First-principles data

CaZnAl (P4/nmm); DFT (PBEsol); room-temperature resistivity 22.6 μΩ-cm
Y2Rh3Si (R-3m); DFT (r2SCAN); room-temperature resistivity 25.5 μΩ-cm
WMoCuAl9 (P312); DFT (PBEsol) (remark: doubtful); room-temperature resistivity 198.1 μΩ-cm
VIr3 (Pm-3m); DFT (r2SCAN); room-temperature resistivity 10.9 μΩ-cm